When titanium tin carbide MAX phase (P6$_3$/mmc) is calculated with phonons alone in PBEsol, at 300 K, the electron mean free path λ (300 K) is 10.7 nm.
We ran phonons alone in PBEsol, at 300 K on MgPdAs (F-43m) and found that its electron mean free path λ (300 K) is 5.7 nm.
When LaNiP (P-6m2) is calculated with phonons alone in PBEsol, at 300 K, the electron mean free path λ (300 K) is 7.3 nm.
When AlB2-type lutetium diboride is calculated with phonons alone in PBEsol, at 300 K, the electron mean free path λ (300 K) is 11.9 nm.
When KAlSi (P4/nmm) is calculated with phonons alone in PBEsol, at 300 K, the electron mean free path λ (300 K) is 8.6 nm.
We ran phonons alone in PBEsol, at 300 K on ScZnGa$_2$ (P4/mmm) and found that its electron mean free path λ (300 K) is 15.0 nm.
We ran phonons alone in PBEsol, at 300 K on Y3As2Te (P-3m1) and found that its electron mean free path λ (300 K) is 15.6 nm.
When Ba2Ru2AuB2 (I4/mmm) is calculated with phonons alone in PBEsol, at 300 K, the electron mean free path λ (300 K) is 2.1 nm.
When Sc$_4$N$_3$S (R-3m) is calculated with phonons alone in PBEsol, at 300 K, the electron mean free path λ (300 K) is 15.9 nm.
When Heusler LuPd$_2$In is calculated with phonons alone in r²SCAN, at 300 K, the electron mean free path λ (300 K) is 7.3 nm.
When SrNi2Si (P63/mmc) is calculated with phonons alone in PBEsol, at 300 K, the electron mean free path λ (300 K) is 8.6 nm.
We ran phonons alone in PBEsol, at 300 K on Sc$_2$RuPd (Fm-3m) and found that its electron mean free path λ (300 K) is 33.8 nm.